compound & symmetry & theory & states at Fermi level with spin-orbit coupling [per eV per atom] \\
\hline
Au4InAl & P21/m & r²SCAN & 0.31 \\